Relaxed structures from a DFT study of AlEt3 adsorbed on Si(100)-(2×1), with one F on each dimer atom

They can include metastable forms and reference structures, such as a clean host or a free molecule. Learned potentials proposed many of the starting structures, and made any amorphous part.

A slab (AlC6F8H31Si56), relaxed in r2SCAN+rVV10 with the first 32 atoms held:
102
Lattice="10.8715 0 0 0 10.8715 0 0 0 31" pbc="T T F"
H 0.805 0.805 5.004
H 6.24 0.804 5
H 1.912 1.912 5.004
H 7.35 1.914 5
H 3.523 3.523 5.004
H 8.957 3.522 5
H 4.63 4.63 5.004
H 10.068 4.632 5
H 0.804 6.24 5
H 6.241 6.241 5.004
H 7.348 7.348 5.004
H 1.914 7.35 5
H 3.522 8.957 5
H 8.959 8.959 5.004
H 4.632 10.068 5
H 10.066 10.066 5.004
Si 0 0 5.927
Si 5.436 0 5.927
Si 2.718 2.718 5.927
Si 8.154 2.718 5.927
Si 0 5.436 5.927
Si 5.436 5.436 5.927
Si 2.718 8.154 5.927
Si 8.154 8.154 5.927
Si 4.077 1.359 7.286
Si 9.513 1.359 7.286
Si 1.359 4.077 7.286
Si 6.795 4.077 7.286
Si 4.077 6.795 7.286
Si 9.513 6.795 7.286
Si 1.359 9.513 7.286
Si 6.795 9.513 7.286
Si 8.13 0.022 8.644
Si 5.455 2.699 8.644
Si 10.852 2.738 8.642
Si 8.175 5.416 8.642
Si 2.699 5.454 8.645
Si 0.021 8.132 8.642
Si 5.416 8.176 8.642
Si 2.739 10.851 8.642
Si 1.359 1.357 9.926
Si 4.076 4.075 9.936
Si 6.798 6.799 9.925
Si 9.511 9.511 9.923
Si 6.79 1.362 10.073
Si 9.514 4.077 10.07
Si 1.359 6.793 10.071
Si 4.078 9.514 10.071
Si 10.867 10.87 11.245
Si 2.719 2.706 11.261
Si 5.442 5.44 11.252
Si 8.158 8.153 11.255
Si 5.43 0.005 11.469
Si 8.152 2.723 11.462
Si 10.87 5.436 11.467
Si 2.716 8.156 11.46
Si 9.569 1.299 12.715
Si 1.408 4.002 12.726
Si 6.744 4.15 12.728
Si 4.145 6.747 12.723
Si 9.453 6.852 12.734
Si 6.854 9.457 12.719
Si 1.297 9.576 12.717
Si 4.01 1.412 12.751
Si 0.484 2.209 13.949
Si 4.963 3.209 13.941
Si 3.231 4.922 13.885
Si 5.942 7.666 13.94
Si 10.372 8.659 13.929
Si 8.657 10.37 13.927
Si 2.202 0.49 13.957
Si 7.654 5.945 13.958
F 10.852 2.637 15.406
F 5.467 2.766 15.39
F 2.714 5.422 15.368
F 8.089 5.551 15.445
F 5.522 8.136 15.41
F 10.775 8.276 15.431
F 8.267 10.764 15.429
F 2.588 10.858 15.425
H 2.959 2.607 15.938
H 5.321 5.578 16.158
H 0.299 5.666 16.634
C 2.783 2.872 16.998
H 1.713 2.699 17.152
C 5.099 5.34 17.217
Al 3.2 4.785 17.317
H 5.762 4.495 17.437
H 3.356 0.871 17.721
H 4.669 2.045 17.74
C 0.41 5.595 17.721
C 3.595 1.923 17.892
H 6.521 6.856 17.941
H 2.073 6.969 17.945
H 4.85 7.409 17.889
H 0.121 4.578 17.998
C 5.484 6.542 18.088
C 1.843 5.919 18.171
H 10.54 6.272 18.156
H 3.396 2.125 18.949
H 5.368 6.302 19.148
H 1.908 5.851 19.264

A slab (AlC6F8H31Si56), relaxed in r2SCAN+rVV10 with the first 32 atoms held:
102
Lattice="10.8715 0 0 0 10.8715 0 0 0 31" pbc="T T F"
H 0.805 0.805 5.004
H 6.24 0.804 5
H 1.912 1.912 5.004
H 7.35 1.914 5
H 3.523 3.523 5.004
H 8.957 3.522 5
H 4.63 4.63 5.004
H 10.068 4.632 5
H 0.804 6.24 5
H 6.241 6.241 5.004
H 7.348 7.348 5.004
H 1.914 7.35 5
H 3.522 8.957 5
H 8.959 8.959 5.004
H 4.632 10.068 5
H 10.066 10.066 5.004
Si 0 0 5.927
Si 5.436 0 5.927
Si 2.718 2.718 5.927
Si 8.154 2.718 5.927
Si 0 5.436 5.927
Si 5.436 5.436 5.927
Si 2.718 8.154 5.927
Si 8.154 8.154 5.927
Si 4.077 1.359 7.286
Si 9.513 1.359 7.286
Si 1.359 4.077 7.286
Si 6.795 4.077 7.286
Si 4.077 6.795 7.286
Si 9.513 6.795 7.286
Si 1.359 9.513 7.286
Si 6.795 9.513 7.286
Si 8.134 0.024 8.644
Si 5.456 2.701 8.643
Si 10.848 2.737 8.643
Si 8.172 5.415 8.642
Si 2.701 5.456 8.645
Si 0.023 8.134 8.641
Si 5.415 8.171 8.643
Si 2.738 10.849 8.641
Si 1.353 1.352 9.924
Si 4.081 4.081 9.935
Si 6.794 6.792 9.93
Si 9.519 9.515 9.924
Si 6.794 1.365 10.072
Si 9.507 4.076 10.07
Si 1.362 6.796 10.071
Si 4.075 9.509 10.069
Si 2.713 2.711 11.241
Si 8.158 8.157 11.241
Si 5.444 5.434 11.273
Si 0.004 10.866 11.263
Si 5.434 0 11.453
Si 8.147 2.725 11.474
Si 10.866 5.44 11.453
Si 2.718 8.154 11.472
Si 9.568 1.301 12.725
Si 4.007 1.409 12.712
Si 1.403 4.009 12.705
Si 4.147 6.749 12.741
Si 9.448 6.855 12.715
Si 6.856 9.456 12.706
Si 1.302 9.566 12.746
Si 6.738 4.139 12.764
Si 2.216 0.504 13.946
Si 0.498 2.212 13.932
Si 4.927 3.19 13.939
Si 3.219 4.916 13.877
Si 5.951 7.675 13.949
Si 10.358 8.65 13.933
Si 8.651 10.368 13.926
Si 7.663 5.952 13.961
F 2.623 0.123 15.444
F 0.079 2.624 15.419
F 5.303 2.698 15.412
F 2.701 5.375 15.369
F 8.172 5.57 15.427
F 5.552 8.2 15.405
F 10.719 8.242 15.439
F 8.251 10.756 15.427
H 5.497 5.242 15.932
H 2.58 7.968 16.103
H 2.667 2.881 16.658
C 5.289 5.446 17.002
H 5.578 6.493 17.144
C 2.65 8.081 17.193
Al 3.351 5.221 17.376
H 3.675 8.395 17.405
H 1.993 8.914 17.459
C 2.679 3.386 17.64
H 5.939 3.489 17.737
H 0.542 3.858 17.713
H 7.246 4.668 17.654
H 1.227 6.551 17.769
C 6.181 4.545 17.868
C 2.289 6.782 17.927
H 3.394 2.795 18.224
H 0.921 2.264 18.348
C 1.286 3.292 18.278
H 6.042 4.774 18.928
H 2.379 6.944 19.008
H 1.291 3.705 19.29

A slab (AlC6F8H31Si56), relaxed in r2SCAN+rVV10 with the first 32 atoms held:
102
Lattice="10.8715 0 0 0 10.8715 0 0 0 31" pbc="T T F"
H 0.805 0.805 5.004
H 6.24 0.804 5
H 1.912 1.912 5.004
H 7.35 1.914 5
H 3.523 3.523 5.004
H 8.957 3.522 5
H 4.63 4.63 5.004
H 10.068 4.632 5
H 0.804 6.24 5
H 6.241 6.241 5.004
H 7.348 7.348 5.004
H 1.914 7.35 5
H 3.522 8.957 5
H 8.959 8.959 5.004
H 4.632 10.068 5
H 10.066 10.066 5.004
Si 0 0 5.927
Si 5.436 0 5.927
Si 2.718 2.718 5.927
Si 8.154 2.718 5.927
Si 0 5.436 5.927
Si 5.436 5.436 5.927
Si 2.718 8.154 5.927
Si 8.154 8.154 5.927
Si 4.077 1.359 7.286
Si 9.513 1.359 7.286
Si 1.359 4.077 7.286
Si 6.795 4.077 7.286
Si 4.077 6.795 7.286
Si 9.513 6.795 7.286
Si 1.359 9.513 7.286
Si 6.795 9.513 7.286
Si 8.136 0.022 8.642
Si 5.455 2.703 8.644
Si 10.85 2.738 8.643
Si 8.171 5.417 8.643
Si 2.7 5.456 8.644
Si 0.024 8.133 8.642
Si 5.415 8.171 8.643
Si 2.737 10.849 8.642
Si 1.355 1.354 9.927
Si 4.078 4.082 9.937
Si 6.791 6.792 9.934
Si 9.52 9.516 9.925
Si 6.797 1.365 10.065
Si 9.512 4.08 10.068
Si 1.363 6.795 10.072
Si 4.071 9.506 10.068
Si 2.713 2.713 11.248
Si 8.162 8.154 11.242
Si 5.433 5.439 11.278
Si 0.005 10.867 11.264
Si 5.434 -0.001 11.442
Si 8.154 2.725 11.462
Si 0 5.439 11.46
Si 2.716 8.15 11.476
Si 9.57 1.309 12.723
Si 4.018 1.406 12.709
Si 1.404 4.01 12.721
Si 6.745 4.137 12.743
Si 9.458 6.857 12.721
Si 6.853 9.46 12.695
Si 1.302 9.563 12.747
Si 4.136 6.75 12.762
Si 2.226 0.499 13.934
Si 0.507 2.2 13.937
Si 4.946 3.188 13.928
Si 3.235 4.896 13.892
Si 7.659 5.952 13.935
Si 5.959 7.676 13.937
Si 10.344 8.671 13.93
Si 8.639 10.381 13.913
F 2.633 0.142 15.439
F 0.126 2.56 15.448
F 5.304 2.747 15.423
F 2.777 5.226 15.429
F 8.099 5.576 15.422
F 5.617 8.167 15.419
F 8.237 10.767 15.414
F 10.672 8.315 15.453
H 0.05 5.267 15.9
H 2.281 7.939 15.954
H 5.423 5.381 16.062
C 10.684 5.349 16.97
C 2.658 7.839 16.986
H 3.669 8.258 16.962
H 9.819 4.704 17.143
C 5.61 5.422 17.15
H 10.36 6.378 17.134
H 6.474 4.777 17.327
H 5.912 6.449 17.363
Al 2.694 5.92 17.46
H 1.713 9.727 17.615
H 1.209 3.905 17.772
H 4.21 3.932 17.848
C 1.011 4.983 17.852
C 1.777 8.68 17.923
C 4.373 5.013 17.951
H 0.756 8.294 17.974
H 0.737 5.132 18.904
H 2.17 8.674 18.944
H 4.581 5.161 19.018

A slab (AlC6F8H31Si56), relaxed in r2SCAN+rVV10 with the first 32 atoms held:
102
Lattice="10.8715 0 0 0 10.8715 0 0 0 31" pbc="T T F"
H 0.805 0.805 5.004
H 6.24 0.804 5
H 1.912 1.912 5.004
H 7.35 1.914 5
H 3.523 3.523 5.004
H 8.957 3.522 5
H 4.63 4.63 5.004
H 10.068 4.632 5
H 0.804 6.24 5
H 6.241 6.241 5.004
H 7.348 7.348 5.004
H 1.914 7.35 5
H 3.522 8.957 5
H 8.959 8.959 5.004
H 4.632 10.068 5
H 10.066 10.066 5.004
Si 0 0 5.927
Si 5.436 0 5.927
Si 2.718 2.718 5.927
Si 8.154 2.718 5.927
Si 0 5.436 5.927
Si 5.436 5.436 5.927
Si 2.718 8.154 5.927
Si 8.154 8.154 5.927
Si 4.077 1.359 7.286
Si 9.513 1.359 7.286
Si 1.359 4.077 7.286
Si 6.795 4.077 7.286
Si 4.077 6.795 7.286
Si 9.513 6.795 7.286
Si 1.359 9.513 7.286
Si 6.795 9.513 7.286
Si 8.13 0.019 8.642
Si 5.452 2.697 8.64
Si 10.855 2.74 8.645
Si 8.181 5.419 8.642
Si 2.698 5.453 8.644
Si 0.019 8.13 8.644
Si 5.417 8.176 8.643
Si 2.737 10.854 8.643
Si 1.367 1.366 9.934
Si 4.076 4.073 9.932
Si 6.803 6.799 9.925
Si 9.506 9.508 9.928
Si 6.786 1.357 10.065
Si 9.526 4.088 10.072
Si 1.356 6.788 10.072
Si 4.068 9.509 10.069
Si 10.868 0.001 11.24
Si 5.442 5.44 11.237
Si 2.715 2.727 11.278
Si 8.15 8.157 11.27
Si 8.149 2.728 11.433
Si 5.417 0.001 11.461
Si 0.02 5.432 11.491
Si 2.72 8.137 11.461
Si 9.564 1.322 12.686
Si 4.023 1.422 12.75
Si 6.734 4.128 12.702
Si 4.126 6.699 12.714
Si 9.463 6.855 12.746
Si 1.282 9.548 12.712
Si 6.823 9.46 12.733
Si 1.457 4.037 12.78
Si 2.168 0.507 13.867
Si 0.466 2.238 13.931
Si 4.946 3.232 13.948
Si 7.646 5.926 13.912
Si 5.926 7.623 13.905
Si 10.312 8.713 13.925
Si 8.622 10.418 13.893
Si 3.258 4.938 14.03
H 2.244 7.524 15.286
F 10.803 2.646 15.385
F 5.468 2.853 15.417
F 8.014 5.544 15.427
H 0.949 6.329 15.44
F 5.527 7.936 15.432
F 2.583 10.81 15.401
F 8.281 10.814 15.41
F 10.606 8.473 15.487
F 2.653 2.428 15.829
C 2.929 5.516 15.791
C 1.911 6.646 15.849
H 5.418 0.226 15.908
H 3.891 5.83 16.211
H 2.594 4.649 16.361
H 1.729 6.973 16.875
H 4.85 9.747 16.882
C 5.288 10.745 16.938
H 0.144 0.697 17.003
Al 2.653 1.151 16.981
H 6.293 10.635 17.355
H 1.245 9.379 17.686
C 0.931 0.674 17.765
C 4.409 0.828 17.761
H 4.922 1.79 17.872
C 0.979 10.151 18.414
H 0.616 1.416 18.508
H 4.303 0.432 18.777
H 0.015 9.86 18.841
H 1.718 10.102 19.218

A slab (AlC6F8H31Si56), relaxed in r2SCAN+rVV10 with the first 32 atoms held:
102
Lattice="10.8715 0 0 0 10.8715 0 0 0 31" pbc="T T F"
H 0.805 0.805 5.004
H 6.24 0.804 5
H 1.912 1.912 5.004
H 7.35 1.914 5
H 3.523 3.523 5.004
H 8.957 3.522 5
H 4.63 4.63 5.004
H 10.068 4.632 5
H 0.804 6.24 5
H 6.241 6.241 5.004
H 7.348 7.348 5.004
H 1.914 7.35 5
H 3.522 8.957 5
H 8.959 8.959 5.004
H 4.632 10.068 5
H 10.066 10.066 5.004
Si 0 0 5.927
Si 5.436 0 5.927
Si 2.718 2.718 5.927
Si 8.154 2.718 5.927
Si 0 5.436 5.927
Si 5.436 5.436 5.927
Si 2.718 8.154 5.927
Si 8.154 8.154 5.927
Si 4.077 1.359 7.286
Si 9.513 1.359 7.286
Si 1.359 4.077 7.286
Si 6.795 4.077 7.286
Si 4.077 6.795 7.286
Si 9.513 6.795 7.286
Si 1.359 9.513 7.286
Si 6.795 9.513 7.286
Si 8.129 0.02 8.642
Si 5.452 2.693 8.643
Si 10.855 2.736 8.642
Si 8.177 5.42 8.642
Si 2.699 5.455 8.641
Si 0.018 8.133 8.643
Si 5.417 8.179 8.643
Si 2.742 10.852 8.645
Si 1.365 1.36 9.931
Si 4.073 4.072 9.928
Si 6.8 6.803 9.926
Si 9.5 9.507 9.927
Si 6.782 1.347 10.073
Si 9.517 4.078 10.066
Si 1.369 6.804 10.066
Si 4.083 9.518 10.078
Si 5.437 5.441 11.231
Si 10.868 10.863 11.239
Si 2.712 2.723 11.271
Si 8.139 8.167 11.277
Si 8.143 2.716 11.44
Si 0.015 5.437 11.452
Si 2.736 8.154 11.465
Si 5.433 10.868 11.497
Si 9.555 1.297 12.691
Si 1.432 4.046 12.745
Si 6.736 4.137 12.695
Si 4.143 6.719 12.71
Si 9.47 6.849 12.709
Si 1.311 9.573 12.712
Si 4.03 1.441 12.758
Si 6.839 9.452 12.79
Si 2.171 0.547 13.871
Si 0.46 2.242 13.896
Si 4.915 3.293 13.927
Si 7.672 5.922 13.903
Si 5.941 7.599 13.938
Si 10.383 8.654 13.909
Si 8.685 10.37 13.934
Si 3.2 4.99 13.996
F 3.704 9.145 14.461
F 0.027 2.57 15.411
F 5.364 2.965 15.437
F 8.069 5.515 15.406
F 10.778 8.258 15.419
F 2.493 0.232 15.494
F 5.648 7.806 15.523
F 8.416 10.778 15.462
H 5.617 0.523 15.561
H 1.947 6.226 15.686
C 2.806 5.549 15.755
H 3.649 6.169 16.078
Al 3.809 9.691 16.095
H 1.691 3.816 16.476
C 5.363 10.806 16.454
H 6.233 10.16 16.612
C 2.541 4.434 16.766
H 3.412 3.787 16.88
H 1.941 8.172 16.909
C 2.723 8.75 17.412
H 4.325 1.505 17.587
C 5.216 0.875 17.661
H 2.312 4.859 17.745
H 6.073 1.544 17.769
H 3.343 8.011 17.934
H 1.395 10.404 17.965
C 2.069 9.688 18.443
H 5.128 0.306 18.589
H 2.811 10.269 18.995
H 1.477 9.14 19.18

A slab (AlC6F8H31Si56), relaxed in r2SCAN+rVV10 with the first 32 atoms held:
102
Lattice="10.8715 0 0 0 10.8715 0 0 0 31" pbc="T T F"
H 0.805 0.805 5.004
H 6.24 0.804 5
H 1.912 1.912 5.004
H 7.35 1.914 5
H 3.523 3.523 5.004
H 8.957 3.522 5
H 4.63 4.63 5.004
H 10.068 4.632 5
H 0.804 6.24 5
H 6.241 6.241 5.004
H 7.348 7.348 5.004
H 1.914 7.35 5
H 3.522 8.957 5
H 8.959 8.959 5.004
H 4.632 10.068 5
H 10.066 10.066 5.004
Si 0 0 5.927
Si 5.436 0 5.927
Si 2.718 2.718 5.927
Si 8.154 2.718 5.927
Si 0 5.436 5.927
Si 5.436 5.436 5.927
Si 2.718 8.154 5.927
Si 8.154 8.154 5.927
Si 4.077 1.359 7.286
Si 9.513 1.359 7.286
Si 1.359 4.077 7.286
Si 6.795 4.077 7.286
Si 4.077 6.795 7.286
Si 9.513 6.795 7.286
Si 1.359 9.513 7.286
Si 6.795 9.513 7.286
Si 8.128 0.02 8.642
Si 5.453 2.693 8.643
Si 10.855 2.737 8.642
Si 8.177 5.419 8.642
Si 2.698 5.455 8.641
Si 0.018 8.133 8.643
Si 5.418 8.179 8.643
Si 2.742 10.851 8.645
Si 1.364 1.359 9.931
Si 4.074 4.071 9.927
Si 6.8 6.803 9.926
Si 9.5 9.508 9.927
Si 6.782 1.347 10.074
Si 9.516 4.077 10.066
Si 1.369 6.803 10.067
Si 4.084 9.519 10.078
Si 5.436 5.442 11.231
Si 10.865 10.867 11.238
Si 2.715 2.719 11.27
Si 8.142 8.164 11.276
Si 8.142 2.715 11.443
Si 0.014 5.436 11.452
Si 2.735 8.154 11.464
Si 5.433 10.869 11.498
Si 9.554 1.297 12.698
Si 1.431 4.041 12.736
Si 6.735 4.139 12.696
Si 4.141 6.719 12.711
Si 9.47 6.847 12.713
Si 1.309 9.575 12.706
Si 4.03 1.44 12.763
Si 6.841 9.45 12.784
Si 2.17 0.543 13.874
Si 0.463 2.243 13.899
Si 4.915 3.296 13.93
Si 7.669 5.923 13.907
Si 5.94 7.603 13.938
Si 10.387 8.653 13.91
Si 8.684 10.365 13.936
Si 3.193 4.987 13.99
F 3.745 9.19 14.431
F 0.042 2.588 15.413
F 5.371 2.974 15.439
F 8.064 5.513 15.41
F 10.799 8.258 15.416
F 2.484 0.213 15.494
F 5.642 7.832 15.522
F 8.398 10.766 15.463
H 5.694 0.559 15.653
C 2.762 5.553 15.739
H 1.853 6.16 15.657
H 3.555 6.244 16.041
Al 3.849 9.694 16.077
H 1.803 3.745 16.502
C 5.347 10.852 16.519
C 2.59 4.448 16.779
H 6.207 10.235 16.801
H 3.516 3.889 16.917
H 2.087 8.065 17.008
H 4.151 1.572 17.442
C 2.846 8.725 17.438
C 5.01 0.937 17.675
H 2.316 4.88 17.744
H 5.841 1.604 17.917
H 4.301 7.158 17.942
H 2.272 9.481 17.991
C 3.732 7.953 18.43
H 4.759 0.385 18.584
H 4.466 8.609 18.906
H 3.15 7.49 19.232

The free adsorbate (AlC6H15), relaxed in r2SCAN+rVV10:
22
AlC6H15
Al 0.147 0.376 0.047
C -2.712 0.881 -0.506
C -1.573 1.23 0.465
H -3.668 1.316 -0.202
H -2.506 1.244 -1.516
H -2.86 -0.199 -0.584
H -1.861 0.921 1.48
H -1.454 2.317 0.529
C 3.121 0.608 -0.065
C 1.826 1.381 0.211
H 3.134 0.195 -1.076
H 4.012 1.232 0.04
H 3.237 -0.237 0.618
H 1.859 1.826 1.215
H 1.76 2.252 -0.456
C -0.69 -2.416 0.426
C 0.12 -1.507 -0.515
H -0.243 -2.464 1.423
H -1.713 -2.056 0.556
H -0.754 -3.444 0.059
H -0.318 -1.559 -1.521
H 1.137 -1.898 -0.627
